Compound  Case  Method  Remark  Result
bare W(110)  reaction AlCl3 → AlCl3* (between the inhibitors) at a full inhibitor layer of butanethiol (bound by BuSH → C4H9S* + ½ H2; 6.1 per nm²), less one molecule per cell,, 1.48 nm² cell  r2SCAN+rVV10  not checked against measurements; the inhibitors move aside, over an unknown barrier; the reference layer relaxed to a lower form  final-state energy with products adsorbed, relative to reactants at infinite separation -2.08 eV
bare a-HfO₂  reaction [C6H7N]* + HfCl4 → [C6H7N]·HfCl4* at a full inhibitor layer of aniline (bound by aniline → C6H6N* + H*; 1.7 per nm²), in-plane cell area 1.19 nm²  HSE06-D3(BJ)//r2SCAN+rVV10  not checked against measurements; one patch of a glass that a learned potential made  final-state energy with products adsorbed, relative to reactants at infinite separation -1.84 eV; net reaction energy with reactants and products at infinite separation 1.38 eV